Ag2Cu4AsPS8 in Pm
functional: DFT-r2SCAN
electron effective mass: 0.24 m₀

NaCuMgSnSe4 in I-4
functional: HISS
electron effective mass: 0.20 m₀

InSiTe2S in C2
functional: HSE06+D3(BJ)
electron effective mass: 0.32 m₀

RbLaAu2Br6 in R3
functional: EV93
electron effective mass: 0.33 m₀

Rb2BaThTe4 in P2/m
functional: DFT-r2SCAN
electron effective mass: 0.72 m₀

AgCuZnTiSe4 in I-4
functional: DFT-HSE06
electron effective mass: 0.71 m₀

AgScSiSe4 in I-4
functional: DFT-HSE06
electron effective mass: 0.72 m₀

Ca4MgTe4S in Immm
functional: DFT-r2SCAN
remark: doubtful
electron effective mass: 0.41 m₀

Zr4Rh4AsP3 in P-43m
functional: TASK
remark: doubtful
electron effective mass: 0.47 m₀

lithium aluminum diselenide in P-3m1
functional: DFT-r2SCAN
electron effective mass: 0.37 m₀

Mg2Zn3S2Se3 in R3m
functional: DFT-PBEsol
electron effective mass: 0.15 m₀

titanium orthosilicate in F-43m
functional: DFT-r2SCAN
electron effective mass: 3.84 m₀

YAgS2 in P-3m1
functional: DFT (LDA)
electron effective mass: 0.34 m₀

Li4AgAu3Te4 in C2/m
functional: DFT-r2SCAN
remark: doubtful: it relaxed to a cell whose proportions differ from the given one's by over 8%
electron effective mass: 0.34 m₀

NaLaScNbO6 in R3
functional: DFT-r2SCAN
electron effective mass: 2.33 m₀

caesium silver bismuth chloride double perovskite in Fm-3m
functional: mBJ
electron effective mass: 0.49 m₀

sodium hydroselenide in Ama2
functional: DFT-PBEsol
electron effective mass: 0.36 m₀

ScGe2SbSe2S3 in Cm
functional: DFT (LDA)
electron effective mass: 0.32 m₀

Al4SbPBi2 in I-4
functional: DFT-HSE06
electron effective mass: 0.12 m₀

BeZn4Te5 in R3m
functional: r2SCAN+D3(BJ)-ATM
electron effective mass: 0.14 m₀

Te4Bi3AsSe2 in Cm
functional: optPBE-vdW
remark: doubtful: the gap is so narrow that the bands may be inverted
electron effective mass: 0.11 m₀

LiCdIrH6 in F-43m
functional: LDA (VWN)
electron effective mass: 0.52 m₀

Ba4Au2AsP in P2/m
functional: DFT-PBEsol
remark: doubtful
electron effective mass: 0.24 m₀

Sn3NO4F3 in R3
functional: DFT-r2SCAN
electron effective mass: 1.90 m₀

BeZnGe2N4 in I-4
functional: DFT-PBEsol
electron effective mass: 0.25 m₀

SrGa4S7 in C2/c
functional: DFT-r2SCAN
electron effective mass: 0.33 m₀

Pb3GeSn2S2Se4 in Amm2
functional: mBJ
electron effective mass: 0.43 m₀

MgPb2I6 in C2/m
functional: v2-sregTM
electron effective mass: 0.43 m₀

BaCaMo2O8 in I-4
functional: MS-PBEl
remark: doubtful
electron effective mass: 3.13 m₀

BaAu2SiS3Se in P1
functional: TASK
electron effective mass: 0.35 m₀

β-BaHfP2O8
functional: DFT (LDA)
electron effective mass: 0.65 m₀

KNaCdO2 in C2/m
functional: DFT-r2SCAN
electron effective mass: 0.32 m₀